Simulation summary

## amorphous Ga2O3, O atom (bonded to 3 Ga; 3.11 Å from the defect) at interstitial H (charge -1; as H on metal; nearest metals Ga at 1.5 Å, Ga at 2.4 Å, Ga at 3.1 Å, Ga at 3.2 Å and Ga at 3.3 Å)
HSE06 on r2SCAN geometries results
remark: such values missed their lab check; a learned potential made the glass; usually not the lowest form at this charge
oxygen-17 quadrupolar coupling C_Q: 5.46 MHz

## zinc-blende GaP [F-43m], Si on Ga's site next to a vacancy of Ga, charge 0, spin 1, about Cs symmetry, nucleus: P with 4 Ga at 2.36 to 2.38 Å, 3.85 Å from the atom with the most spin, mean of 2 alike
r2SCAN on HSE06 geometries results
remark: the isotropic part lacks core polarization
³¹P Fermi contact hyperfine constant: 21.7 MHz
b(³¹P) (A∥ = a + 2b): 9.11 MHz

## unsupported 6-cation-layer HfO2 (-111) slab cleaved from the monoclinic P21/c phase, with 2 H2O taken up on each face, doped with 1 Si for Hf per 44 Å² cell, dopants in the second cation layer
LDA on r2SCAN+rVV10 geometries results
remark: not checked against measurements
ΔE_sol (reactant α-cristobalite, product m-HfO2): 1.617 eV per Si

## amorphous InGaZnO4 with a low mass density of 5.24 g cm⁻³, O atom (bonded to 3 In; 2.96 Å from the defect) at an O vacancy with one H 3.7 Å away (charge -1; as H on metal; the missing O was bonded to 1 In and 2 Zn; the metals nearest to the vacant site are In at 1.7 Å, Zn at 1.8 Å, Zn at 1.9 Å, Zn at 2.5 Å and Zn at 3.2 Å)
r²SCAN results
remark: not checked against measurements; a learned potential made the glass; metals trap two of the electrons, and in HSE06 such forms are almost never as stable as charge +1; without the cell's charged background, about 0.2 eV higher per unit of positive charge; with the core hole its sign may differ
initial-state contribution to the O 1s binding energy shift from the average over O atoms in the defect-free film: -0.41 eV
O 1s BE shift (initial state only, same atom, defective minus pristine): -0.03 eV

## adlayer of NH2 on Al-terminated D023-ZrAl3(110), 1.47 nm² of surface per periodic cell
rev-vdW-DF2 results
remark: the surface itself rearranges; lies above a mixture of thinner and denser layers in rev-vdW-DF2
work function of the adsorbate-covered surface at 8.2 per nm²: 2.27 eV
Bader net charge per adsorbed species (mean) at 8.2/nm²: -0.93 e

## bimolecular oxidative-addition reaction between CoH(PF3)3(g) and NH3(g) producing CoH2(NH2)(PF3)3(g)
PBE0-D3(BJ)//ωB97X-D3(BJ) results
remark: the same calculation in ωB97M-V missed its lab check on transition metals' reaction enthalpies; a species has a lower, rearranged form; the path may end in a higher isomer of the product; a species is a high-lying quintet, not what would really form
enthalpy of reaction at 298 K: 271.0 kJ mol⁻¹

## zirconium disilicide [Cmcm, orthorhombic], fluorine trapped by the zirconium vacancy, F adjacent to 1 Si, with Si of the host shifted off the regular lattice sites
r²SCAN results
energy quantum of the softest of the three localised fluorine vibrations with the host held fixed: 32 meV
F LVM energy (middle of 3 modes, fixed host): 35 meV
energy of the highest of the three local vibrational modes of F in a frozen host lattice: 66 meV

## amorphous In-Ga-Zn oxide (In:Ga:Zn = 10:1:1), In atom (bonded to 5 O; 2.62 Å from the defect) at interstitial H (charge -1; as H on metal; nearest metals In at 1.8 Å, In at 2.6 Å, In at 2.9 Å, In at 3.0 Å and In at 3.1 Å)
LAK on r2SCAN geometries results
remark: such values missed their lab check, which had only other elements; a learned potential made the glass; the structure isn't a minimum in HSE06; usually not the lowest form at this charge
indium-115 quadrupolar coupling C_Q: -161 MHz

## the gas-phase addition MoO2Cl2 + GeH4 → Mo(GeH3O)(OH)Cl2
ωB97X-D3(BJ) results
H–Ge distance in the product (broken bond): 4.89 Å
product Mayer bond order for the broken hydrogen–germanium bond: 0.00
H-O distance in the product (new bond): 0.97 Å
Mayer bond order between the newly bonded H and O atoms in the product: 0.94
Ge-O distance in the product (new bond): 1.81 Å
Mayer bond order between the newly bonded Ge and O atoms in the product: 0.83

## TaN [P-62m], Re migration by the vacancy mechanism, on Ta's site, paired with a vacancy of Ta
RPBE on r2SCAN geometries results
remark: the same calculation in r2SCAN missed its lab check; may not be converged with the cell's size
activation energy for diffusion with a frozen-in vacancy concentration: 3.17 eV

## tetragonal (P42/nmc) HfO2 with Sc on 3.12% of the cation sites and V on 3.12% of the cation sites, stress-free, one quasi-random Hf30ScVO64 cell
r2SCAN+rVV10 results
effective coordination number of scandium: 6.4
mean bond distance of Sc to its bonded neighbours: 2.160 Å
effective coordination number of hafnium: 6.5
mean bond distance of Hf to its bonded neighbours: 2.131 Å
effective coordination number of vanadium: 4.0
mean bond distance of V to its bonded neighbours: 1.740 Å

## breaking of the Ti-O bond in a cluster model of TiO2, Ti(OH)3-OTi(OH)3, on reaction with F⁻ in the aqueous phase, 6 additional explicit H₂O, etchant at 1 mol L⁻¹, path starting with binding of the new group at the metal center
B3LYP-D4/C-PCM results
remark: this method missed its lab check; the metal has fewer neighbors than in many solids, so may react far more easily than its film; the metal may hold too few waters; ωB97M-V's barriers on metals are below measured ones; forms with a further bridge, which can be much lower, were left out
Gibbs free energy at 25 °C of the upper point relative to the lower point (points taken from the ωB97M-V barrier): 51.5 kJ mol⁻¹